First-principles data

compound, space group, case, functional, remark, result
Ruddlesden–Popper K2O7SrTa2 (001) surface, -, "terminated by K over O, from the bulk band edges", DFT-HSE06, -, ionization energy 4.9 eV
BBi2Sc4 (103) surface, I4/mmm, terminated by half a plane of Sc over Sc and Bi, DFT-r2SCAN, -, outer atoms move out from slab middle (Sc) -0.20 Å
diamond cubic silicon, -, In–B defect pair (InSi–BSi), DFT-r2SCAN, -, transition level above valence band (0/-1) 0.10 eV; transition level above valence band (-1/-2) 0.45 eV
CaNiP2O7, P-1, "(101) surface, ending in 2 O over Ni, from the bulk band edges", DFT-HSE06, -, ionization energy 8.8 eV
monoclinic hafnium oxide, P2_1/c, N–Nb defect pair (N_{i}–Nb_{Hf}), DFT-HSE06, Nb_Hf–N_i(-2) can rearrange into a lower defect; Nb_Hf–N_i can rearrange into a lower defect; N_i(-3) can rearrange into a lower defect; the host may rearrange around N_i(-3); N_i can rearrange into a lower defect, binding energy (positive if they attract) (Nb_Hf(+1) + N_i(-3) → Nb_Hf–N_i(-2)) 1.38 eV
B3Ca4KO9, Ama2, "F substituting for O (FO), 4b site (0.25, 0.03, 0.59)", r2SCAN with HSE06 band edges, -, zero phonon line (hole capture at charge -1) 4.79 eV; relaxation energy (hole capture at charge -1) 2.79 eV; mean phonon energy (hole capture at charge -1) 79 meV; classical barrier to nonradiative capture (hole capture at charge -1) 0.36 eV; emission peak if radiative (hole capture at charge -1) 1.99 eV; emission width at 300 K (hole capture at charge -1) 1.16 eV
PdY6Zn5 (011) surface, Immm, terminated by Zn over Y and Zn, DFT-r2SCAN, -, work function 3.6 eV
AgCdCuS4Si (001) surface, I-4, "terminated by Cu (out of AgCu) over 2 S, from the bulk band edges", DFT-r2SCAN, -, ionization energy 5.2 eV
Ga0.889In0.111Sb, F-43m, random alloy, r2SCAN+rVV10, -, volume 29 Å³/atom
Ba3Ir(CN)3, P63/m, "(11-20) surface, ending in N (out of BaN) over Ba, N, C, Ba (out of BaN) and BaCN", DFT-r2SCAN, -, outer atoms move out from slab middle (N) -0.01 Å
CdMg2Se4Zn, I-42m, "In substituting for Cd (InCd), at the allowed chemical potentials that minimize its formation energy", r2SCAN+rVV10 with HSE06 band edges, further charges may be stable, formation energy with Fermi level at valence band top (charge +1) -1.49 eV; formation energy with Fermi level at valence band top (charge -1) 3.82 eV
AlLa3S7Zn (10-10) surface, P6_3, terminated by half a plane of Zn over S, DFT-r2SCAN, -, surface energy 0.6 J/m2
Mg2Cd3Se5, I-4m2, "N on Se's site, site 4f at 0 0.5 0.65", DFT-HSE06, further charges may be stable, transition level above valence band (+3/+1) 0.03 eV; transition level below conduction band (+3/+1) 2.22 eV; transition level above valence band (+1/-1) 0.41 eV; transition level below conduction band (+1/-1) 1.84 eV
La5Ru19P12, P-62m, "(11-20) surface, ending in 2 P over 2 Ru", DFT-r2SCAN, -, work function 4.9 eV
Mg4P6Rh7 (110) surface, Im-3m, terminated by half a plane of Rh over Mg2RhP2, DFT-r2SCAN, -, work function 3.9 eV
NaNdS2 (10-14) surface, R-3m, terminated by NaNdS2 over NaNdS2, DFT-r2SCAN, -, outer atoms move out from slab middle (S) 0.00 Å; outer atoms move out from slab middle (Na) -0.04 Å; outer atoms move out from slab middle (Nd) -0.14 Å